ωB97X-D3(BJ) gives the reactant complex of the gas-phase abstraction Pt(CH3)3Cp + F → Pt(CH2)(CH3)2Cp + HF (S = 1/2) a S_rel (298 K, 1 bar, separated reactants as zero) of -117.9 J/(mol K), a length of the extra platinum-fluorine bond connecting the two reaction partners of 2.03 Å, a bond order (Mayer) of the additional Pt···F bonding interaction between the reactants of 0.53, a sum of Hirshfeld charges on the atoms of the first reactant of 0.43 e and a sum of atomic spin populations over the first reactant of 1.00.